Within DFT (PBEsol), BiIn(100) surface in P4/nmm (film 9.8 angstroms in thickness) is found to have a mean distance to the closest neighbouring atom of 3.116 angstrom, a z_max − z_min of the slab's atomic positions of 7.210 angstrom and a minimum interatomic distance of 3.110 angstrom.